DFT results

Ga6AlSb7 (space group Imm2), at 6 GPa by DFT-LDA => mean atomic volume 25.5 A^3/atom
B2 AlPd (space group Pm-3m), +1.6% uniaxial strain along [110], other dimensions held by MEAM (force field) => min. optical phonon freq. at Γ (imag. as negative) 241.3 1/cm
rhombohedral ordered Sc$_{0.5}$Al$_{0.5}$N (space group R-3m) by GGA-PBE => unit cell dimension a 3.047 angstrom, c-axis lattice parameter 29.78 angstrom, D$_{calc}$ 4.158 g/cm3, ⟨d$_{NN}$⟩ 2.137 angstrom, shortest Al–neighbor distance in the first coordination shell 2.092 angstrom, largest Al–ligand distance in the first coordination shell 2.113 angstrom
TaWS2Se2 (space group P3m1) by PBE+D3(BJ) => average DOS within approximately ±0.2 eV of the Fermi level 0.432 states/eV per atom
rhombohedral AsClHg$_2$ (space group R3m) by DFT-LDA => min. optical phonon freq. at Γ (imag. as negative) 13.08 1/cm
Mo8Se3Te (space group P3m1) by PBE+D3(BJ) => average DOS within approximately ±0.4 eV of the Fermi level 0.796 states/eV per atom
MnFe3Sb8O16 (space group C222) by PBE+U => unit cell dimension a 12.46 angstrom, unit cell dimension b 12.46 angstrom, c-axis lattice parameter 6.070 angstrom
Be2Si (space group Fm-3m), +1% biaxial strain in the (001) plane by PW91 => average DOS within approximately ±0.2 eV of the Fermi level 0.131 states/eV per atom
Mn2Ni3O8 (space group C2/m) by PBE+U => total magnetic moment per atom 0.77 μB/atom
Sr2MnCoO6 (space group P4/mmm) by GGA-PBEsol => formation energy per atom -2.09 eV atom⁻¹
Heusler Ag$_2$InLi (space group Fm-3m) by GGA-PBE => min. optical phonon freq. at Γ (imag. as negative) 84.01 1/cm
hexagonal Cl$_3$Zr (space group P6$_3$/mcm), +1.5% uniaxial strain along [1-100] by PBE+D3(BJ) (remark: doubtful) => average DOS within approximately ±0.2 eV of the Fermi level 0.387 states/eV per atom